Computed values

[r²SCAN+rVV10] Si46N32C26H28 model of a-SiCN:H at 21 at% H, one Kr atom, lowest-energy interstitial site of one cell, centre 2.08 Å from the nearest pristine host atom, shortest contact with the host Kr···H 2.63 Å, static configuration (remark: the glass is a bond-switching model; bonds of the glass change): net Bader charge of the krypton atom = 0.00 e, maximum atomic displacement of the glass = 1.45 angstrom, strain energy stored in the glass = 0.06 eV
[r²SCAN+rVV10] SiN:H (amorphous, H content 20 at.%, model Si44N62H26), one Kr atom, lowest-energy interstitial site of one cell, centre 0.73 Å from the nearest pristine host atom, shortest contact with the host Kr···H 2.29 Å, static configuration (remark: the glass is a bond-switching model): net Bader charge of the krypton atom = 0.00 e, maximum atomic displacement of the glass = 3.91 angstrom, strain energy stored in the glass = 0.29 eV, strain energy remaining after removal of the gas = 0.13 eV
[r²SCAN+rVV10] non-crystalline SiO2 with 1 mol of OH per 6 mol of Si (simulation cell Si36O75H6), one Kr atom, TS, bottleneck of a single cell, ring of 10 Si + 10 O, center 0.55 Å from nearest unperturbed host atom, min. contact Kr–H 2.52 Å (remark: the glass is a bond-switching model): net Bader charge of the krypton atom = 0.02 e, maximum atomic displacement of the glass = 2.07 angstrom, strain energy stored in the glass = 1.61 eV
[r²SCAN+rVV10] amorphous AlN, one Kr atom, at one cell's lowest site, centred 2.5 Å from the nearest atom of the undisturbed glass, closest contact Kr to Al 2.61 Å, at rest (remark: a learned potential made the glass): net Bader charge of the krypton atom = -0.13 e, maximum atomic displacement of the glass = 0.19 angstrom, strain energy stored in the glass = 0.35 eV
[r²SCAN+rVV10] Si4O5N2 (amorphous), one Kr atom, lowest-energy interstitial site of one cell, centre 2.63 Å from the nearest pristine host atom, shortest contact with the host Kr···O 2.85 Å, static configuration (remark: a learned potential made the glass): net Bader charge of the krypton atom = 0.02 e, maximum atomic displacement of the glass = 0.23 angstrom, strain energy stored in the glass = 0.11 eV
[r²SCAN+rVV10] porous carbon-doped oxide (SiCOH) with a methyl-to-silicon ratio of 2:3 (Si27C18O45H54 supercell), one Kr atom, at the top of the barrier in one periodic cell's bottleneck, closest contact 2.87 Å between Kr of the gas and H of the glass, opening centred 2.64 Å from the nearest atom of the undisturbed structure (remark: the glass is a bond-switching model; a lower path may be missing; the top is approximate, as no saddle converged): net Bader charge of the krypton atom = 0.00 e, maximum atomic displacement of the glass = 0.38 angstrom, strain energy stored in the glass = 0.02 eV